Calculated properties

crystal, symmetry, system, functional, remark, electron work function [eV]
(101) Co2Pt3Cu surface, "P4/mmm, #123", 7.8 Å thick film, r2SCAN meta-GGA, -, 4.69
TiCo5, Cmmm, "(100) surface, 3.5 Å film", r2SCAN+SOC, doubtful, 4.11
(010) FeCo6Ga5 surface, "Cmmm, #65", 18.1 Å thick film, HSE06 hybrid DFT, "doubtful: the cells may be in different spin or electronic states, so their differences needn't come from the stated change", 4.35
(110) AuInSn surface, "F-43m, #216", 4.7 Å thick film, HSEsol+SOC, -, 4.38
Zr3RhCo2Ga3, -, "thin (10-10)-oriented layer, approximately 12 Å thick, indexed in the ordered unit cell, with Fe on the outermost Co sites", DFT (PBEsol), -, 3.99
(100) MoNi5 surface, "Cmmm, #65", 5.3 Å thick film, r2SCAN meta-GGA, -, 4.74
(001) Sr2Rh3Sb4 surface, "Fmmm, #69", 6.6 Å thick film, r2SCAN meta-GGA, -, 3.70
La2C2O, -, "(010) film, about 9 Å thick (on the ordered crystal's own axes), with N for the outermost C", r2SCAN meta-GGA, -, 1.60